First-principles data

formula; space group; method; remark; energy of mixing from La2Pd and La2Co in the R-3m structure [meV/atom]
La8CoPd3; R-3m; WC; doubtful: it includes the strain energy of another functional's geometry; -8.727